{"compound": "wurtzite SiGe", "system": "under uniaxial strain of -3.6% in the [0001] direction, other dimensions fixed", "method": "DFT (LDA)", "strain energy [meV/atom]": 18.15, "uniaxial stress (tension positive) [GPa]": -8.090}